{"formula": "amorphous Si3N4 with surface densities of 4.3 NH2 and 4.3 NH per nm²", "case": "reaction N-H* + Hf(NMe2)4 → N-Hf(NMe2)3* + HNMe2 (Hf(NMe2)4 = tetrakis(dimethylamido)hafnium) at a full inhibitor layer of methanesulfonic acid (bound by MeSO3H + NH2* → CH3SO3* + NH3; 3.4 per nm²), less one molecule per cell,, in-plane cell area 1.16 nm², pressure of the gas 10 Pa", "xc": "transition-state theory on optB88-vdW//r²SCAN+rVV10", "remark": "not checked against measurements; its edge-sharing tetrahedra may be unusually reactive; one patch of a glass that a learned potential made; the slab has a lower form; with estimated vibrations", "log10 of the net turnover frequency in s⁻¹ at 150 °C, neglecting competing reactions": -10.7, "log10 of the net turnover frequency in s⁻¹ at 250 °C, neglecting competing reactions": -10.1, "log10 of the net turnover frequency in s⁻¹ at 350 °C, neglecting competing reactions": -9.7}
{"formula": "pristine Ru(0001)", "case": "reaction HfCpCl3 → Hf(C5H5)Cl2* + Cl* (HfCpCl3 = trichloro(cyclopentadienyl)hafnium) at a full inhibitor layer of acetylacetone (enol) (bound by Hacac → C5H7O2* + ½ H2; 2.5 per nm²), in-plane cell area 1.57 nm², pressure of the gas 10 Pa", "xc": "transition-state theory on optB88-vdW//r²SCAN+rVV10", "remark": "not checked against measurements; from a constrained structure, not a true saddle; the inhibitors move aside, over an unknown barrier; the product can fall back, so it assumes a further step that takes 1 s; the top may be a constrained point on the way into the layer; with estimated vibrations", "log10 of the net turnover frequency in s⁻¹ at 150 °C, neglecting competing reactions": -10.8, "log10 of the net turnover frequency in s⁻¹ at 250 °C, neglecting competing reactions": -11.5, "log10 of the net turnover frequency in s⁻¹ at 350 °C, neglecting competing reactions": -12.0}
{"formula": "H/Si(110) (1 H on each first-layer Si)", "case": "reaction Si-H* + SiH4 → Si-SiH3* + H2, in-plane cell area 1.25 nm², pressure of the gas 10 Pa", "xc": "transition-state theory on ωB97M-V//r²SCAN+rVV10", "remark": "r2SCAN+rVV10 missed its lab check on sticking probabilities; a lower path may exist", "log10 of the net turnover frequency in s⁻¹ at 150 °C, neglecting competing reactions": -30.3, "log10 of the net turnover frequency in s⁻¹ at 250 °C, neglecting competing reactions": -24.0, "log10 of the net turnover frequency in s⁻¹ at 350 °C, neglecting competing reactions": -19.7, "log10 of the net turnover frequency in s⁻¹ at 450 °C, neglecting competing reactions": -16.5}
{"formula": "pristine W(110)", "case": "reaction [C3H7O]* + Mo(CO)6 → [C3H7O]Mo(CO)5* + CO at a full inhibitor layer of isopropanol (bound by iPrOH → C3H7O* + ½ H2; 4.0 per nm²), less one molecule per cell,, in-plane cell area 1.48 nm², pressure of the gas 10 Pa", "xc": "transition-state theory on r²SCAN+rVV10", "remark": "not checked against measurements; from a constrained structure, not a true saddle; other bonds change too; the top may be a constrained point on the way into the layer; with estimated vibrations", "log10 of the net turnover frequency in s⁻¹ at 150 °C, neglecting competing reactions": -5.5, "log10 of the net turnover frequency in s⁻¹ at 250 °C, neglecting competing reactions": -4.9, "log10 of the net turnover frequency in s⁻¹ at 350 °C, neglecting competing reactions": -4.4}
{"formula": "OH-terminated amorphous HfO2 (6.7 OH nm⁻²)", "case": "reaction HfCl4 → HfCl3* + Cl* at a full inhibitor layer of acetic acid (bound by AcOH + OH* → C2H3O2* + H2O; 6.7 per nm²), less one molecule per cell,, in-plane cell area 1.19 nm², pressure of the gas 10 Pa", "xc": "transition-state theory on ωB97M-V//r²SCAN+rVV10", "remark": "not checked against measurements; one patch of a glass that a learned potential made; the product can fall back, so it assumes a further step that takes 1 s; with estimated vibrations", "log10 of the net turnover frequency in s⁻¹ at 150 °C, neglecting competing reactions": -13.0, "log10 of the net turnover frequency in s⁻¹ at 250 °C, neglecting competing reactions": -10.4, "log10 of the net turnover frequency in s⁻¹ at 350 °C, neglecting competing reactions": -8.7}
{"formula": "OH-terminated amorphous SiO2 (4.1 OH nm⁻²)", "case": "reaction Ru(chd)(CO)3 → Ru(chd)(CO)2* + CO (Ru(chd)(CO)3 = tricarbonyl(1,3-cyclohexadiene)ruthenium) at a full inhibitor layer of bis(dimethylamino)dimethylsilane (bound by SiMe2(NMe2)2 + H* → SiC4H12N* + C2H7N; 2.1 per nm²), in-plane cell area 1.45 nm², pressure of the gas 10 Pa", "xc": "transition-state theory on optB88-vdW//r²SCAN+rVV10", "remark": "not checked against measurements; one patch of a glass that a learned potential made; the slab has a lower form; with estimated vibrations", "log10 of the net turnover frequency in s⁻¹ at 150 °C, neglecting competing reactions": -16.2, "log10 of the net turnover frequency in s⁻¹ at 250 °C, neglecting competing reactions": -13.1, "log10 of the net turnover frequency in s⁻¹ at 350 °C, neglecting competing reactions": -11.1}
{"formula": "OH-terminated amorphous Al2O3 (7.2 OH nm⁻²)", "case": "reaction Ru(tmm)(CO)3 → Ru(tmm)(CO)2* + CO (Ru(tmm)(CO)3 = tricarbonyl(trimethylenemethane)ruthenium) at a full inhibitor layer of aniline (bound by aniline + OH* → C6H6N* + H2O; 4.5 per nm²), less one molecule per cell,, in-plane cell area 1.11 nm², pressure of the gas 10 Pa", "xc": "transition-state theory on optB88-vdW//r²SCAN+rVV10", "remark": "not checked against measurements; from a constrained structure, not a true saddle; one patch of a glass that a learned potential made; the final products' energy is unknown; the slab has a lower form; with estimated vibrations", "log10 of the net turnover frequency in s⁻¹ at 150 °C, neglecting competing reactions": -34.0, "log10 of the net turnover frequency in s⁻¹ at 250 °C, neglecting competing reactions": -27.5, "log10 of the net turnover frequency in s⁻¹ at 350 °C, neglecting competing reactions": -23.1}
{"formula": "w-CoO(0001) with a bridging OH density of 5.7 × 10¹⁴ cm⁻² (Co native oxide model)", "case": "reaction Ru(EtCp)2 → Ru(EtCp)* + EtCp* (Ru(EtCp)2 = bis(ethylcyclopentadienyl)ruthenium), in-plane cell area 1.40 nm², pressure of the gas 10 Pa", "xc": "transition-state theory on HSE06-D3(BJ)//r²SCAN+rVV10", "remark": "r2SCAN+rVV10 missed its lab check on sticking probabilities; a lower path may exist; the product can fall back, so it assumes a further step that takes 1 s; the saddle covers only part of the step; with estimated vibrations", "log10 of the net turnover frequency in s⁻¹ at 150 °C, neglecting competing reactions": -27.8, "log10 of the net turnover frequency in s⁻¹ at 250 °C, neglecting competing reactions": -25.2, "log10 of the net turnover frequency in s⁻¹ at 350 °C, neglecting competing reactions": -23.4, "log10 of the net turnover frequency in s⁻¹ at 450 °C, neglecting competing reactions": -22.1}
{"formula": "pristine Cu(111)", "case": "reaction [C2H3O2]* + Hf(NMe2)4 → NMe2* + [C2H3O2]Hf(NMe2)3* (Hf(NMe2)4 = tetrakis(dimethylamido)hafnium) at a full inhibitor layer of acetic acid (bound by AcOH → C2H3O2* + ½ H2; 6.7 per nm²), in-plane cell area 1.48 nm², pressure of the gas 10 Pa", "xc": "transition-state theory on rev-vdW-DF2//r²SCAN+rVV10", "remark": "not checked against measurements; a lower path may exist; from a constrained structure, not a true saddle; the final products' energy is unknown; with estimated vibrations", "log10 of the net turnover frequency in s⁻¹ at 150 °C, neglecting competing reactions": -36.3, "log10 of the net turnover frequency in s⁻¹ at 250 °C, neglecting competing reactions": -30.4, "log10 of the net turnover frequency in s⁻¹ at 350 °C, neglecting competing reactions": -26.4}
{"formula": "clean (100) surface of TiN", "case": "reaction IMe → C5H8N2* (in which its C bonds to the surface's N; IMe = 1,3-dimethylimidazol-2-ylidene), in-plane cell area 1.16 nm², pressure of the gas 10 Pa", "xc": "transition-state theory on rev-vdW-DF2//r²SCAN+rVV10", "remark": "this method missed its lab check on sticking probabilities; the product can fall back, so it assumes a further step that takes 1 s", "log10 of the net turnover frequency in s⁻¹ at 150 °C, neglecting competing reactions": -3.9, "log10 of the net turnover frequency in s⁻¹ at 250 °C, neglecting competing reactions": -4.4, "log10 of the net turnover frequency in s⁻¹ at 350 °C, neglecting competing reactions": -6.1, "log10 of the net turnover frequency in s⁻¹ at 450 °C, neglecting competing reactions": -7.3}
{"formula": "pristine Mo(110)", "case": "reaction [C5H7O2]* + Mo(C6H6)2 → [C5H7O2]Mo(C6H6)* + C6H6 at a full inhibitor layer of acetylacetone (enol) (bound by Hacac → C5H7O2* + ½ H2; 3.3 per nm²), in-plane cell area 1.54 nm², pressure of the gas 10 Pa", "xc": "transition-state theory on rev-vdW-DF2//r²SCAN+rVV10", "remark": "not checked against measurements; a structure isn't fully relaxed; from a constrained structure, not a true saddle; the separated products may be too high; the true top may be higher; with estimated vibrations", "log10 of the net turnover frequency in s⁻¹ at 150 °C, neglecting competing reactions": -19.5, "log10 of the net turnover frequency in s⁻¹ at 250 °C, neglecting competing reactions": -15.2, "log10 of the net turnover frequency in s⁻¹ at 350 °C, neglecting competing reactions": -12.3}
{"formula": "monoclinic ZrO2(-111), hydroxylated (4.5 bridging OH per nm²)", "case": "reaction O-[C5H13O2Si]* + Ru(EtCp)2 → O-Ru(EtCp)* + [C5H13O2Si]EtCp* (Ru(EtCp)2 = bis(ethylcyclopentadienyl)ruthenium) at a full inhibitor layer of trimethoxy(propyl)silane (bound by Si(nPr)(OMe)3 + H* → SiC5H13O2* + CH4O; 2.3 per nm²), less one molecule per cell,, in-plane cell area 1.33 nm², pressure of the gas 10 Pa", "xc": "transition-state theory on ωB97M-V//r²SCAN+rVV10", "remark": "not checked against measurements; the product can fall back, so it assumes a further step that takes 1 s; with estimated vibrations", "log10 of the net turnover frequency in s⁻¹ at 150 °C, neglecting competing reactions": -49.3, "log10 of the net turnover frequency in s⁻¹ at 250 °C, neglecting competing reactions": -41.8, "log10 of the net turnover frequency in s⁻¹ at 350 °C, neglecting competing reactions": -37.5}
{"formula": "pristine Co(0001)", "case": "reaction Ru(C6H6)(chd) → Ru(chd)* + C6H6* (Ru(C6H6)(chd) = (benzene)(1,3-cyclohexadiene)ruthenium), in-plane cell area 0.84 nm², pressure of the gas 10 Pa", "xc": "transition-state theory on rev-vdW-DF2//r²SCAN+rVV10", "remark": "this method missed its lab check on sticking probabilities; a higher saddle may lie on the way; crowded by its periodic images; the adsorbed molecule has a nearly broken bond; the product can fall back, so it assumes a further step that takes 1 s; the saddle may be that of another motion", "log10 of the net turnover frequency in s⁻¹ at 150 °C, neglecting competing reactions": 4.1, "log10 of the net turnover frequency in s⁻¹ at 250 °C, neglecting competing reactions": 3.8, "log10 of the net turnover frequency in s⁻¹ at 350 °C, neglecting competing reactions": 3.4, "log10 of the net turnover frequency in s⁻¹ at 450 °C, neglecting competing reactions": 2.8}